| Compound | System | Theory | Remark | QCC C_Q for Zn-67 [MHz] |
|---|---|---|---|---|
| InGaZnO$_4$ quenched into the amorphous state at 3 K ps⁻¹ | Zn atom (bonded to 4 O; 3.35 Å from the defect) at an O vacancy holding one H (charge -1; as H on metal; the missing O was bonded to 3 Ga; nearest metals Ga at 1.9 Å, Ga at 2.4 Å, Ga at 2.5 Å, Ga at 2.7 Å and Zn at 3.4 Å) | HSE06 on r²SCAN geometries | such values missed their lab check; a learned potential made the glass; it may ionize in a larger cell; metals trap two of the electrons, and in HSE06 such forms are almost never as stable as charge +1 | 15.8 |